DFT results

With r²SCAN+rVV10, we obtain for a (001) slab of CuHg2GaSe4 in I-42m, No. 121 (outermost layer half a layer of Hg, subsurface 2 Se) an isotropic surface stress f (tensile positive) of 0.3 N/m.
With DFT (r2SCAN), we obtain for a (100) slab of Cu2HfIn in Fm-3m, No. 225 (outermost layer half a layer of Cu, subsurface HfIn) an isotropic surface stress f (tensile positive) of 1.7 N/m.